Calculated properties

When the Mg-Zn-Ga compound MgZn$_2$Ga$_6$ in No. 15 is calculated with r²SCAN, the calculated band-gap energy is 0.00 eV.